First-principles data

Task: estimate the Stillinger-Weber (force field) result for tetragonal ordered ZnS0.5Se0.5 in P-4m2.
Answer: volume per atom 21.5 Å³ per atom